Formula & Case & Method & Remark & T_min of the ALD window (scan range 50–400 °C) [°C] \\
\hline
thermal ALD of Rh on Rh(111) from Rh(CH2CHCH2)3, then CH3CH2I, then H2 & doses: 10 Pa for 2 s then 100 Pa for 10 s then 100 Pa for 10 s, with 5 s purges & a mean-field microkinetic model on optB88-vdW//rev-vdW-DF2 (worse than guessing on published processes) & this model missed its lab check; the model has no sink for the precursor's carbon, so any that stays limits growth; the window has gaps & 75 \\
Ru(TMM)(CO)3/HI/H2 ABC-type thermal ALD process for Ru on Ru(0001) & doses: 10 Pa for 2 s then 100 Pa for 10 s then 100 Pa for 10 s, with 5 s purges, tmm: trimethylenemethane & a mean-field microkinetic model on r²SCAN+rVV10//rev-vdW-DF2 (worse than guessing on published processes) & this model missed its lab check; the model has no sink for the precursor's carbon, so any that stays limits growth & 325 \\
thermal (plasma-free) ALD of Ir on Ir(211), Ir(acac)(CO)2 + H2 chemistry & doses: 10 Pa for 2 s then 100 Pa for 10 s, with 5 s purges, acac: acetylacetonate & a mean-field microkinetic model on rev-vdW-DF2 (worse than guessing on published processes) & this model missed its lab check; every site acts as a step edge in the model; the precursor already loosens a ligand as it lands; the model has no sink for the precursor's carbon, so any that stays limits growth; the precursor may go on decomposing, so the real window may end far lower; the film may be impure & 200 \\